DFT results

With r2SCAN+D3(BJ), we obtain for FeIn7Se8 (space group Cm, No. 8) (far pair) a shortest distance between the two Fe atoms of 5.330 Å.
With DFT (r2SCAN), we obtain for FeZn5Hg3Se9 (space group P3, No. 143) (far pair) a shortest distance between the two Fe atoms of 7.663 Å.
Calculations on Fe2Zn25Se27 (space group I-4m2, No. 119) (middle pair) with DFT (r2SCAN) yield a shortest distance between the two Fe atoms of 5.643 Å.